formula  space group  case  method  result
alpha-FeSO4  Cmcm  +2.4% uniaxial strain along [100]  PBE  calculated bandgap 0.0 eV
SrAuSi3  I4mm  -  PET-OMAD-S (machine-learned potential)  lowest optical-branch frequency at the BZ center (negative for an imaginary mode) 99.48 cm-1
BaPbTiSnO6  P4_2/mmc  -2.4% [001] uniaxial strain, lateral dimensions fixed  PBE  mean nearest-neighbour (NN) spacing 2.149 Å; d_min(Ti–first shell) 1.936 Å; maximum first-shell Ti–neighbour separation r_max 1.987 Å
Pb3SnRu2O9  P4/mmm  -  PBEsol  cell parameter a 3.983 Å; c-axis lattice parameter 11.96 Å; mass per unit volume 9.511 g/cm3; mean nearest-neighbour (NN) spacing 2.133 Å; d_min(Sn–first shell) 1.991 Å; maximum first-shell Sn–neighbour separation r_max 2.080 Å